We ran HSE06+D3(BJ) on neutral O in an interstitial position (O_i) in HfTi2SnS8 (P3m1) (36-atom supercell, elemental reference states) (remark: doubtful: it includes the strain energy of another functional's geometry) and found that its formation energy is -0.82 eV.
We ran HISS on a Ta dopant on a Ti site (TaTi) in Ti2RuAu (P4/mmm) (1-in-16 replacement) and found that its density of states within about 0.4 eV of the Fermi level is 0.477 states/eV per atom.
We ran HSE06 on a Cd dopant on a Ge site (CdGe) in orthorhombic magnesium germanium nitride (Pna2_1) (1-in-8 replacement) (remark: doubtful: it includes the strain energy of another functional's geometry) and found that its substitution energy is 6.26 eV.
When the PtAg3 (100) surface (I4/mmm) (6.1 Å thick) is calculated with HSE06, the density of states within about 0.2 eV of the Fermi level is 0.249 states/eV per atom.
When NbMoN2 (P-31m) is calculated with PET-MAD-S 1.6 (machine-learned potential), the bulk modulus is 295 GPa.
When a neutral vacant O site (VO) (site 2 of 3) in Sr2AlBiO6 (P2_1/c) (40-atom supercell, elemental reference states) is calculated with PBEsol+D3 (remark: doubtful: it includes the strain energy of another functional's geometry), the formation energy is 1.85 eV.
When a neutral vacant Ta site (VTa) in TiTaGe (P31m) (27-atom supercell, elemental reference states) is calculated with r2SCAN, the formation energy is 2.03 eV.
We ran HSEsol on a thin (11-20)-oriented layer of Ca2LaAg2Ge2 (slab thickness of about 11 Å, indexed in the ordered cell, Ag atoms nearest the surface replaced with Au) and found that its density of states within about 0.2 eV of the Fermi level is 0.398 states/eV per atom.
We ran r²SCAN+SOC on InAu3Sn3 (R-3) and found that its density of states within about 0.4 eV of the Fermi level is 0.409 states/eV per atom.
When a Se dopant on a Te site (SeTe) (4-fold site) in MoSn3S4Te4 (Cm) (1-in-8 replacement) is calculated with LDA, the density of states within about 0.4 eV of the Fermi level is 0.499 states/eV per atom.
We ran HSE06 on the Be2Hf (11-20) surface (P6/mmm) (5.7 Å thick) (remark: doubtful: it includes the strain energy of another functional's geometry) and found that its surface energy is 2.71 J/m2.
We ran PBEsol on the CaLaAsSe (11-20) surface (R3m) (12.8 Å thick) and found that its ionization energy is 3.78 eV.